{"formula": "ZrWAl", "sg": "Imma, #74", "xc": "r²SCAN", "field gradient Vzz (Al) [×10²¹ V/m²]": 3.41, "field gradient's asymmetry (Al)": 0.88, "quadrupole coupling size (Al) [MHz]": 12.1, "highest NQR line (Al) [MHz]": 3.26}
{"formula": "CoSnF4", "sg": "C2", "xc": "r²SCAN+U", "nearest neighbours (Co–F) [Å]": 1.97, "nearest neighbours (Sn–F) [Å]": 2.09}